Simulation summary

r2SCAN run on ZnO, interstitial Mo (Moᵢ) (remark: the guest may have taken a host atom's site; this charge state isn't settled) finished: net atomic charge of Mo from Bader analysis, defect charge state +6 = 2.79 e, net atomic charge of Mo from Bader analysis, defect charge state +5 = 2.51 e, net atomic charge of Mo from Bader analysis, defect charge state +4 = 2.17 e